compound  symmetry  system  method  calculated bandgap [eV]  lab value
zinc-blende InP(110)  -  6.2 Å thin film  r2SCAN  0.93  bulk InP (F-43m): band gap = 1.34 eV (298 K)
monoclinic In2BiSe  C2/m, monoclinic  -  HSE06  0.00  -